Calculated properties

[HSE] BaCaTaN₃ (P2₁, #4): calculated least direct gap = 3.57 eV
[r²SCAN] C54 niobium disilicide (Fddd, #70), (311) facet: work function = 4.41 eV [expt.: NbSi2 (P6222): work function 4.2 eV]
[r²SCAN] NiTi₂O₅ (Cmcm, #63): bulk modulus = 187 GPa
[optB86b-vdW] Bi4Te2S (R-3m): energy of formation = -0.21 eV per atom